Calculated properties

r2SCAN run on amorphous In-Ga-Zn oxide (In:Ga:Zn = 1:3:6), O atom (bonded to 1 In and 3 Zn; 2.98 Å from the defect) at two interstitial H from a split H2 (charge 0; as one H on metal and a hydroxyl; the metals nearest to either H are Zn at 1.7 Å, Zn at 1.8 Å, Ga at 2.3 Å, Zn at 2.5 Å and In at 2.7 Å) (remark: such values missed their lab check; a learned potential made the glass) finished: ¹⁷O NMR quadrupolar coupling parameter C_Q = -2.44 MHz, quadrupole asymmetry parameter η = 0.72
LAK on r2SCAN geometries run on amorphous In-Ga-Zn oxide (In:Ga:Zn = 3:1:1), O atom (bonded to 2 In and 1 Ga; 3.88 Å from the defect) at interstitial H (charge -1; as a hydroxyl; nearest metals In at 2.6 Å, Zn at 2.8 Å, In at 2.8 Å, In at 2.9 Å and In at 3.0 Å) (remark: such values missed their lab check; a learned potential made the glass; it may ionize in a larger cell; metals trap two of the electrons, and in HSE06 such forms are almost never as stable as charge +1; includes a lasting rearrangement of the glass) finished: ¹⁷O NMR quadrupolar coupling parameter C_Q = 4.65 MHz
RPBE//r2SCAN+rVV10 run on amorphous Si3N4 with 4.3 F and 4.3 NH per nm², etch step (*N)3SiF + H(g) → (*N)2SiHF + *N• (H• breaking the Si-N back bond, from the Si side), at a site with one Si that starts bonded to F at 1.58, N at 1.73, N at 1.77 and N at 1.80 Å, whose 1.80 Å bond breaks, 1.16 nm² cell (remark: not checked against measurements; one patch of a glass that a learned potential made; one site of one small amorphous model; the surface is metastable, as it has a lower form) finished: reactant adsorption energy (negative if bound) = -0.01 eV
PBEsol on r2SCAN geometries run on tantalum nitride [P-6m2, #187], palladium dopant on a nitrogen site, rich limits set by the pure elements or spontaneous vacancies, ignoring other compounds (remark: not checked against measurements) finished: solution energy of Pd under Ta-rich conditions, relative to bulk Pd = 7.42 eV, solution energy of Pd under N-rich conditions, relative to bulk Pd = 10.09 eV
HSE06 run on near-interface oxygen vacancy in a-HfO2/a-Al2O3, 5.5 Å into the amorphous HfO2 from interface 1, at a site bonded to 3 Hf (remark: one site in one model; not converged with the cell's size; a lower structure may be missing; this method missed its lab check) finished: defect effective U parameter centered on charge state +1 = -0.50 eV
ωB97M-V//ωB97X-D3(BJ) run on gas-phase dissociation ScCp2(SH)⁺ → ScCp2 + SH⁺ (remark: not checked against measurements) finished: reaction energy for dissociation at 0 K = 6.27 eV
r2SCAN on HSE06 geometries run on HfO2 [Pca21], Si on Hf's site next to Y on Hf's site, charge 0, spin 1/2, about C1 symmetry, nucleus: Y with 8 O at 2.21 to 2.81 Å, part of the defect, 4.44 Å from the atom with the most spin (remark: a lower, rearranged state exists; the electron may be partly the host's own) finished: Voronoi atomic spin population ρ = 0.000 electrons
r2SCAN run on Ti diffusing along the (11-23)[1-100] STGB of hcp Ru (remark: this method missed its lab check) finished: activation enthalpy of diffusion in the [1-100] direction, including any defect formation enthalpy = 2.66 eV
HSE06 on r2SCAN geometries run on amorphous ternary oxide containing indium and gallium in a mole ratio of 1 to 5, H atom (neighbours Ga at 1.69 Å (which has 2 O), In at 1.92 Å (4 O); nearest O at 2.55 and 2.61 Å) at an O vacancy with one H 2.8 Å away (charge -1; as H on metal; the missing O was bonded to 3 Ga; the metals nearest to the vacant site are Ga at 1.5 Å, Ga at 1.7 Å, Ga at 2.2 Å, Ga at 3.2 Å and Ga at 3.3 Å) (remark: such values missed their lab check, which had only other elements; a learned potential made the glass; metals trap two of the electrons, and in HSE06 such forms are almost never as stable as charge +1) finished: ²H quadrupole coupling constant C_Q = 0.067 MHz, quadrupole asymmetry parameter η = 0.34
r2SCAN+rVV10 run on (0001) slab in vacuum with 10 cation layers cleaved from bulk wurtzite ZnO (space group P6_3mc), 2×2 cell, with 2 × (OH⁻ added on the positive face and H⁺ added on the negative face) per 36 Å² cell (remark: not checked against measurements) finished: layer-averaged cation Bader charge (cation layer 7, numbered from the positive face of the polarisation) = 1.27 e, layer-averaged cation Bader charge (cation layer 8, numbered from the positive face of the polarisation) = 1.27 e, layer-averaged cation Bader charge (cation layer 9, numbered from the positive face of the polarisation) = 1.27 e, layer-averaged cation Bader charge (cation layer 10, numbered from the positive face of the polarisation) = 1.26 e
LAK on r2SCAN geometries run on In-Ga-Zn oxide (amorphous, 1:1:2 metal atomic ratio), Zn atom (bonded to 4 O; 3.82 Å from the defect) at interstitial H (charge +1; as a hydroxyl; nearest metals Zn at 2.4 Å, Zn at 2.6 Å, Zn at 2.8 Å, Ga at 2.9 Å and In at 3.0 Å) (remark: such values missed their lab check; a learned potential made the glass; includes a lasting rearrangement of the glass) finished: ⁶⁷Zn C_Q = 20.7 MHz
r2SCAN+rVV10 run on bare MgO(100), etch step CCl4(g) → CCl3 (on 2 Mg) + Cl (on 2 Mg), where the CCl3 is held only through its Cl, with no bond from its C to the surface (CCl4 breaking its C-Cl bond), 1.41 nm² cell (remark: not checked against measurements; a far lower form of the product probably exists) finished: reaction energy from separated reactants to product = 0.83 eV
r2SCAN+rVV10 run on adsorbate-free Ir(111), band of the symmetric C-H stretch of CH2 bonded to C and Ir (one mode per cell) at the reacting site after the step ZnEt* → Zn* + Et* (earlier: ZnEt2 dissociates at its bond to Et), 1.0 nm² cell (remark: noisy force constants; the product may have lower forms) finished: bond-projected interatomic force constant in Cartesian coordinates = 29.3 eV/Å²
a mean-field microkinetic model on optB88-vdW//rev-vdW-DF2 (worse than guessing on published processes) run on thermal ALD of CuAl2 on Al-terminated θ-CuAl2(001) from [Cu(iPr-amd)]2, then Al(C2H5)3, doses: 10 Pa for 2 s then 100 Pa for 10 s, with 5 s purges, iPr-amd: N,N'-diisopropylacetamidinate (remark: this model missed its lab check; the precursor already loosens a ligand as it lands; the model has no sink for the precursor's carbon, so any that stays limits growth; saturation is unsure, as dense layers rebuild the surface; the cycles deposit an excess of the co-reactant's metal, with solid AlN favoured; the co-reactant alone keeps depositing its own metal) finished: net Cu atom uptake per ALD cycle at 300 °C = 0.00 atoms/nm², net Al atom uptake per ALD cycle at 400 °C = 2.6 atoms/nm², net Cu atom uptake per ALD cycle at 400 °C = 0.00 atoms/nm²
r2SCAN run on zirconium trialuminide [I4/mmm, #139], unsupported nanowire of diameter 1.15 nm with its axis along [100], made, D023 structure, 24 atoms per repeat, as Al18Zr6, 300 K, current along the wire (remark: not checked against measurements; magnetic here, unlike the bulk, perhaps spuriously; functionals differ widely on its moments; another spin state competes) finished: ballistic Landauer conductance = 2.81 G₀, area-specific ballistic conductance G_bal/A = 0.211 ×10¹⁵ S/m², conductance per unit cross section relative to bulk in the ballistic limit = 0.484, ratio of electrical conductivity to that of the bulk for a common constant relaxation time = 0.195, ratio of majority-spin to total ballistic conductance = 53 %
HSE06 ΔSCF on r2SCAN+rVV10 geometries run on bare Ge(100), with buckled dimers (p(2×2)), C atom (in C2H5; bonded to 3 H and C) of reacted GaEt3 (split into C4H10Ga (on Ge) and C2H5 (on Ge)), coverage 0.78 per nm² (remark: not checked against measurements; other products may be lower) finished: C 1s chemical shift ΔE_b against C with 3 H and one C as neighbours in triethylgallium vapour = -0.97 eV
r2SCAN on HSE06 geometries run on α-quartz GeO2 [P3121], Y on Ge's site next to a vacancy of O, charge 0, spin 1/2, about C1 symmetry, nucleus: O with 2 Ge at 1.74 to 1.76 Å, 3.36 Å from the atom with the most spin (remark: this charge is never the stable one; in a test radical the isotropic part was over 25% off the all-electron value) finished: ¹⁷O hyperfine coupling (A_xx + A_yy + A_zz)/3 = -8.93 MHz, uniaxial hyperfine constant b of the oxygen-17 nucleus (A∥ = a + 2b) = -2.70 MHz
DD-r2SCAN run on wurtzite GaN [P63mc], In on Ga's site next to interstitial N, net spin 2 μB at charge +1 and 1 μB at charge 0, in a metastable form at charge 0 (remark: the pair isn't bound at some charges; such values missed their lab check) finished: full width at half maximum of the emission band at 0 K for hole capture at charge 0 = 0.47 eV
LDA + Kubo-Greenwood on PBEsol geometries run on titanium disilicide [Fddd, #70], platinum atoms randomly occupying titanium lattice sites, 11.9 per 100 lattice sites, or 36% of the Ti sites, atoms at rest, averaged over directions (remark: many defects may have changed form on relaxing; a cell changed shape, which a film might not allow) finished: ρ_res = 218 μΩ·cm, ρ_res/c (c = defect concentration) = 18 μΩ cm per % of sites
PBEsol run on hydroxylated (0001) surface of α-Al2O3 at a bridging OH coverage of 15.3 nm⁻², band of the Al-O stretch of OH bonded to two Al (mixed with the bend of OH bonded to two Al; one mode per cell) at the reacting site after the step O-H* + SiPh(OMe)3 → O-SiPh(OMe)2* + MeOH, 1.4 nm² cell (remark: the product may have lower forms) finished: avg. bond length (stretching bonds) = 1.815 Å
r2SCAN+rVV10 run on lone Cr adatom on a suspended 1H-MoS2 sheet, one layer thick, strained 2% in biaxial tension, with two nearest S vacancies on opposite surfaces, where it lands, in a periodic sheet of 79 atoms finished: HOMO energy relative to the vacuum level on the atom's side = -5.43 eV, lowest unoccupied molecular orbital (LUMO) energy with respect to the vacuum on the atom's side of the sheet = -4.76 eV
rev-vdW-DF2 run on Rh(CH2CHCHCH2)Cp adsorbed on Rh(100) (remark: an adsorbate's ring lies on the surface, and has nearly left its metal) finished: ΔZPE of adsorption = -0.2 eV, net QTAIM charge on the adsorbate = -0.36 e, work function change upon adsorption at one adsorbate per 1.82 nm² = -0.90 eV, ω_max of the adsorbate (harmonic) = 3103 cm⁻¹
harmonic transition-state theory on r2SCAN+rVV10//rev-vdW-DF2 run on the reaction CH3CH2OH* → CH3CHOH* + H* on Mo(110) precovered with 2.9 (CH3)3CN per nm², 1.75 nm² cell (remark: the same calculation in rev-vdW-DF2 missed its lab check on clean surfaces' barriers) finished: log10(k_f/s⁻¹) at 200 °C = 5.7, log10(k_f/s⁻¹) at 300 °C = 6.8, log10(k_f/s⁻¹) at 400 °C = 7.6, common logarithm of the rate constant of the back reaction in s⁻¹ per site, at 300 °C and unit coverages = 1.3
rev-vdW-DF2//r2SCAN+rVV10 run on bare bixbyite Y2O3(111), reaction Y* + 3 HCl(g) + 2 THF(g) → Y vacancy holding 3 H + YCl3(THF)2(g) at a top Y atom (originally bonded to 5 O), 1.94 nm² cell (remark: not checked against measurements) finished: ΔE_overall per atom removed = -2.70 eV